DFT results

## triclinic Cr6O11 in P-1
r2SCAN+U results
remark: not an altermagnet
spin polarisation of a current along its best direction: 0.00 %
largest altermagnetic splitting: 0.00 eV
mean altermagnetic splitting: 0.000 eV

## monoclinic KYMnWO6 in P2_1
r2SCAN results
remark: not an altermagnet
spin polarisation of a current along its best direction: 0.00 %
largest altermagnetic splitting: 0.00 eV
mean altermagnetic splitting: 0.000 eV